[PBEsol on HSE06 geometries] wurtzite ZnO (P63mc), Os on Zn's site, charge +1, spin 3/2, about Cs symmetry, nucleus: O with 3 Zn at 1.95 to 1.97 Å and 1 Os at 2.25 Å, 2.25 Å from the atom with the most spin (remark: the ground state is unsure): isotropic ¹⁷O HFCC = -41.6 MHz, anisotropic part b of the ¹⁷O hyperfine interaction (A∥ = a_iso + 2b) = -4.45 MHz, e²qQ/h for ¹⁷O = 1.85 MHz, net unpaired spin inside the atomic Voronoi polyhedron = 0.172 electrons
[rev-vdW-DF2] adsorbed CH3N(CH3)CHC(CH3)O splitting into adsorbed N(CH3)2 and CH3C(CH)O on the η2-CuAl(001) slab (Al/Cu-terminated, axes b < c < a) (remark: not checked against measurements): reaction energy with each species adsorbed separately = -0.69 eV